Simulation summary

Cmce BaB2Se6(001) on I-42d ZnSnAs2(100)
functional: r2SCAN+rVV10
interfacial work of separation: 0.28 J/m2
shortest film–substrate distance: 2.78 Å
dipole-induced potential shift at the interface: -0.34 eV

hexagonal BN (0001) grown on cubic GeTe (100)
functional: r2SCAN+rVV10 with HSE06 band edges
valence band offset Ev(film) − Ev(substrate): -2.46 eV
conduction band offset Ec(film) − Ec(substrate): 2.78 eV

two-layer MoCoTeO₆
functional: r2SCAN+rVV10
remark: this method failed a lab check: normal stiffness
perpendicular interlayer spring constant per unit area (k⊥): 116.1 GPa/nm

Fm-3m NdSe(100) on F-43m ScNiSb(100)
functional: r2SCAN+rVV10
remark: this method failed a lab check: work of separation
interfacial work of separation: 2.03 J/m2